DFT results

crystal	symmetry	theory	result
TiNbSi	P6̄2m	PET-MAD-S 1.6 (machine-learned potential)	bulk modulus 165 GPa
Ti₂Co₃Ir₃	R3̄m	optB88-vdW	formation energy -0.50 eV/atom